First-principles data

Within RPBE ΔSCF on r2SCAN+rVV10 geometries, a surface Ta atom (bonded to 10 Ta, and to Cl of the adsorbate; 0.1 Å above the adsorbate-free surface's top heavy atom; one of 9 alike) beside the adsorbed product of the step TaCl5 → TaCl4* + Cl* on bare Ta(110) (coverage 0.81 per nm²) (remark: its lab check passed, but had no case like this; the product may have lower forms) is found to have a Ta 4f7/2 binding energy (referenced to the Fermi level, calibrated to one measured line) of 22.12 eV and a binding energy offset of the tantalum 4f7/2 photoemission peak from the substrate's own peak of 0.55 eV.

A surface Ta atom (bonded to 5 N, and to Pt of the adsorbate; 0.5 Å below the adsorbate-free surface's top heavy atom) beside intact adsorbed Pt(MeCp)Me3 on adsorbate-free cubic-phase TaN(100) with structural distortion (at a coverage of 0.65/nm²) was studied in PBEsol ΔSCF on r2SCAN+rVV10 geometries (remark: its lab check passed, but had no case like this; the thin slab distorts; the surface is metastable, as it has a lower form; partly dissociated, with a bond stretched by over 18%; the slab is probably too thin, so it may be 0.4 eV off; its calibration, in a metal, may not carry over), where its Ta 4f7/2 binding energy (referenced to the Fermi level, calibrated to one measured line) equals 23.92 eV.